gaseous FeCp(CO) (name: carbonyl(cyclopentadienyl)iron) was studied in ωB97X-D3(BJ), where its Hirshfeld partial charge on iron equals 0.19 e, its Hirshfeld charge on the Cp ligand equals -0.13 e, its Hirshfeld charge on the CO ligand equals -0.06 e, its integrated spin density on the Fe atom (Hirshfeld partitioning) equals 2.91, its Hirshfeld spin density on the cyclopentadienyl ligand equals 0.14 and its Hirshfeld spin population on the carbonyl ligand equals -0.05.
Within ωB97X-D3(BJ), gaseous FeCpH(CO)2 (name: dicarbonyl(cyclopentadienyl)hydridoiron) is found to have a Hirshfeld partial charge on iron of 0.00 e, a Hirshfeld charge on the Cp ligand of 0.09 e, a Hirshfeld atomic charge of the terminal H on the Fe centre of -0.06 e and a Hirshfeld charge on each CO ligand of -0.02 e.
Within ωB97X-D3(BJ), gaseous FeH2(CO)4⁺ (quartet, rearranged, cation of: tetracarbonyldihydridoiron) (remark: a ground state's spin is unsure) is found to have a Hirshfeld partial charge on iron of 0.22 e, a lowest Hirshfeld partial charge on any H atom of 0.10 e, a most positive hydrogen Hirshfeld atomic charge of 0.11 e, an integrated spin density on the Fe atom (Hirshfeld partitioning) of 2.79 and an integrated spin density on each H atom (Hirshfeld partitioning) of 0.00.
Within ωB97X-D3(BJ), gaseous FeI(CO)3 (name: tricarbonyliodoiron) (remark: a ground state's spin is unsure) is found to have a Hirshfeld partial charge on iron of 0.06 e, a Hirshfeld partial charge on iodine of -0.20 e, a minimum Hirshfeld fragment charge of one carbonyl ligand of 0.01 e, a highest q$_{Hirshfeld}$ among the carbonyl ligands of 0.07 e, an integrated spin density on the Fe atom (Hirshfeld partitioning) of 1.12 and an integrated spin density on the I atom (Hirshfeld partitioning) of -0.02.